Formula	Space group	Method	Result
TlCdClF2	P4mm	rev-vdW-DF2	density 5.72 g/cm³; energy above competing phases 34 meV/atom
K2LuTe2Cl	P63/mmc	r2SCAN+rVV10	density 4.58 g/cm³; cohesive energy 3.91 eV/atom